Calculated properties

- SnS2, sheet, two layers, turned 180°, S over S: optB88-vdW electron affinity 5.6 eV
- Pt (I4/mmm, tetragonal): PBEsol density 21.34 g/cm³, mean distance to the nearest neighbour 2.703 Å, lattice constant a 3.351 Å, lattice constant c 2.703 Å, mean distance from Pt to its 10 nearest neighbours 2.723 Å [experiment: Pt (cubic, Fm-3m): density = 21.5 g/cm³ (298 K)]
- TaS2, 2D slab: LDA (remark: doubtful: it includes the strain energy of another functional's geometry) formation energy -1.2 eV/atom
- Pt2SSeTe2 (P3m1): PBE+D3(BJ) formation energy -0.3 eV/atom
- α-Ti: PBEsol density of states within about 0.4 eV of the Fermi level 1.206 states/eV per atom
- BiSbSe3, 2D slab, two monolayers in the same orientation, selenium above selenium: HSE06 (remark: doubtful: it includes the strain energy of another functional's geometry) binding energy of the two layers -0.040 J/m²
- HfCoNi (P-4m2), 2 + 2 superlattice: PBE magnetic moment 0.2 μB/atom
- CoRuO3 (R3c, rhombohedral): WC (remark: not the ground state; doubtful) volume 10 Å³/atom
- In2Ga2P2BiSb (P3m1, trigonal), (1,1) superlattice: PBEsol calculated band gap 0.0 eV
- InSn (P4/mmm, tetragonal), (3,3) superlattice: PET-OMAD-S (machine-learned potential) volume 26 Å³/atom
- Sc2TaNbO8 (Cmmm, orthorhombic), (1,1) superlattice: MACE-MPA-0 (machine-learned potential) bulk modulus 180 GPa
- PdNiGeSi (Pm, monoclinic): PBEsol density of states within about 0.4 eV of the Fermi level 0.283 states/eV per atom
- Cs2Ta2Se3S3 (P3m1), 1 + 1 superlattice: r2SCAN calculated band gap 0.4 eV
- SbGaSe2Te, 2D slab: MS2 (remark: doubtful) ionization potential 4.5 eV
- WSeTe, 2D slab, bilayer, 180° twist, Se on top of Te: PBE calculated smallest direct gap 0.827 eV
- MnFeCo6 (Pmm2), 2 + 2 superlattice: PBE (remark: doubtful) magnetic moment 1.1 μB/atom
- Hf2N2IBr, sheet: PBE+D3(BJ) lattice constant a 3.640 Å, mean distance to the nearest neighbour 2.416 Å, height between the outermost atoms 6.732 Å
- Mg3O2Se (P-3m1): PBEsol calculated band gap 0.0 eV
- Mg2CdZnSe2S2 (C2/m, monoclinic), (2,2) superlattice: r2SCAN hole mass (harmonic mean over directions) 0.489 m_e
- MgHgTe2 (P3m1, trigonal): PBE formation energy -0.5 eV/atom
- SnGeSeS (Cm, monoclinic), (4,4) superlattice: PBEsol formation energy -0.3 eV/atom
- Zn2PI, 2D slab: HSE06 (remark: doubtful) electron affinity 2.8 eV
- GeSb2S4, 2D slab, bilayer, one layer rotated by 180°, S over deeper-lying S: MS2 density of states within about 0.2 eV of the Fermi level 0.098 states/eV per atom
- MoSeTe, 2D slab, 180°-twisted bilayer with Te in the hollow position: rev-vdW-DF2 (remark: doubtful) ionization potential 5.8 eV
- InS, 2D slab, bilayer, 180° twist, S on top of In: HSE06 calculated smallest direct gap 2.339 eV
- Ti4Si3Ge (Pmmm, orthorhombic): PBE volume 15 Å³/atom
- RuRhCoNi (Pc, monoclinic), (2,2) superlattice: PBEsol magnetic moment 0.6 μB/atom
- Sn2Ge2SSeTe2 (Pm, monoclinic), (4,4) superlattice: r2SCAN+rVV10 formation energy -0.2 eV/atom
- Nb2MoWS2Se6 (Pmm2, orthorhombic), (1,1) superlattice: r2SCAN density of states within about 0.4 eV of the Fermi level 0.410 states/eV per atom
- Ta2TiCN2 (Pm): PBEsol formation energy -1.0 eV/atom
- BiSbSTe2, 2D slab, two monolayers in the same orientation, tellurium above tellurium: HSE06 (remark: doubtful) ionization potential 6.4 eV
- MoS2, 2D slab, bilayer, 180° twist, S on top of Mo: PET-MAD-S 1.6+D3(BJ) (machine-learned potential) binding energy of the two layers 0.441 J/m²